Simulation summary

Task: estimate the HSE06 result for Ag2CdSiO4 (space group I-42m) (on the lattice of Ag2ZnSiO4).
Answer: theoretical lowest direct band-gap energy E_dir 2.168 eV

Q: What does r²SCAN give for Au2MgSiO4 (space group C2/m)?
A: The theoretical lowest direct band-gap energy E_dir is 0.887 eV.

Task: estimate the HSE12 result for CdCl6Cs2Ge (space group Fm-3m).
Answer: theoretical lowest direct band-gap energy E_dir 3.853 eV and orientationally averaged effective hole mass (harmonic average) 0.594 m0

Q: What does HSE06 give for Ba2CdH6 (space group Fm-3m) (cell parameters taken from Ba2MgH6)?
A: The theoretical lowest direct band-gap energy E_dir is 2.576 eV.

Q: What does DSH give for Al2Au2SSe3 (space group Pm)?
A: The theoretical lowest direct band-gap energy E_dir is 3.413 eV.

Task: estimate the PBEsol result for HfRhBi (space group F-43m).
Answer: theoretical lowest direct band-gap energy E_dir 0.299 eV

Q: What does SCAN give for scheelite-type yttrium vanadate (space group I41/a)?
A: The theoretical lowest direct band-gap energy E_dir is 3.157 eV.
As measured, YVO4 (I41/amd) has a band gap of 3.8 eV.

Task: estimate the r²SCAN+D3(BJ) result for Hf2S5SeTi (space group Cm) (uniaxial [100] strain of +4.5%, laterally clamped).
Answer: theoretical lowest direct band-gap energy E_dir 0.700 eV

Task: estimate the r²SCAN result for Mg2S3TeZn2 (space group Amm2) (-1.2% uniaxial strain parallel to [010]).
Answer: theoretical lowest direct band-gap energy E_dir 1.588 eV

Task: estimate the mBEEF result for AuBiO4 (space group I-4).
Answer: theoretical lowest direct band-gap energy E_dir 1.183 eV

Task: estimate the r²SCAN+rVV10 result for AuBaSbSr (space group F-43m).
Answer: theoretical lowest direct band-gap energy E_dir 1.219 eV

Q: What does mBJ give for In3AlN4 (space group Cm) (on the lattice of Ga3AlN4)?
A: The theoretical lowest direct band-gap energy E_dir is 0.416 eV.

Task: estimate the DD-RSH-CAM result for molybdenum dinitride (space group P63/mmc) (10 GPa).
Answer: theoretical lowest direct band-gap energy E_dir 1.560 eV

Q: What does AM05 give for AlGa2P2Sb (space group I-4m2) (3 GPa)?
A: The theoretical lowest direct band-gap energy E_dir is 0.557 eV.

Q: What does evGW@r²SCAN give for MgHg2WN4 (space group I-42m)?
A: The theoretical lowest direct band-gap energy E_dir is 1.925 eV.

Task: estimate the HSE06 result for HfLu2O5 (space group Cmcm).
Answer: theoretical lowest direct band-gap energy E_dir 5.912 eV

Q: What does N12-SX give for AsGaIn3P3 (space group Pm)?
A: The theoretical lowest direct band-gap energy E_dir is 1.440 eV.

Q: What does DSH give for dimagnesium silicate (space group P-3m1)?
A: The theoretical lowest direct band-gap energy E_dir is 8.816 eV.
In the lab, Mg2SiO4 (forsterite, Pnma) shows an optical gap of 7.5 eV (single crystal, onset of absorption, possibly excitonic, band gap may be higher, optical transmission).

Task: estimate the MS1 result for NaBa2SbO (space group P4/mmm) (remark: doubtful: the gap is so narrow that the bands may be crossed or inverted).
Answer: theoretical lowest direct band-gap energy E_dir 0.144 eV

Q: What does HSE06 give for STe4Zn5 (space group Imm2)?
A: The theoretical lowest direct band-gap energy E_dir is 1.958 eV and the orientationally averaged effective hole mass (harmonic average) is 0.373 m0.

Task: estimate the HISS+SOC result for Ba6MgZnO8 (space group R32).
Answer: theoretical lowest direct band-gap energy E_dir 4.120 eV

Task: estimate the HSE06 result for Ag8SF6 (space group R-3) (+0.5% biaxial strain in the (10-10) plane).
Answer: theoretical lowest direct band-gap energy E_dir 1.304 eV

Q: What does PBEsol give for Al2InN4Sc (space group P-4m2)?
A: The theoretical lowest direct band-gap energy E_dir is 2.063 eV.

Q: What does HSE06+D3(BJ) give for AsSe2S3F (space group P1) (remark: doubtful: it relaxed to a cell whose proportions differ from the given one's by over 8%)?
A: The theoretical lowest direct band-gap energy E_dir is 1.891 eV.

Task: estimate the HSE06 result for Sr2PtO4 (space group Cmmm).
Answer: theoretical lowest direct band-gap energy E_dir 2.881 eV

Q: What does HSE06 give for ammonium bromide (space group Imm2) (remark: doubtful: the pseudopotential, basis or grid may have caused an error)?
A: The theoretical lowest direct band-gap energy E_dir is 7.243 eV.

Q: What does HSE06 give for CdS2Sn (space group C2/m) (+2.4% biaxial (001) strain at constant perpendicular cell length)?
A: The theoretical lowest direct band-gap energy E_dir is 1.182 eV.

Q: What does revPBE0 give for CuLaSe3Sr (space group P21/m)?
A: The theoretical lowest direct band-gap energy E_dir is 2.224 eV.

Q: What does HSE06+D3(BJ) give for CdI2-type hafnium(IV) sulfide (uniaxial [1-100] strain of +3%, laterally clamped)?
A: The theoretical lowest direct band-gap energy E_dir is 2.655 eV.

Q: What does HSE06 give for PbSi6C7 (space group R3m)?
A: The theoretical lowest direct band-gap energy E_dir is 1.759 eV.

Task: estimate the HSE06 result for CsZn2BO3Cl2 (space group R32) (-0.5% biaxial strain in the (0001) plane).
Answer: theoretical lowest direct band-gap energy E_dir 5.964 eV, strain energy 0.362 meV/atom and average in-plane stress (tensile positive) -0.494 GPa

Q: What does DD-r²SCANH give for SiF4 (space group I-43m) (at 4 GPa)?
A: The theoretical lowest direct band-gap energy E_dir is 15.90 eV.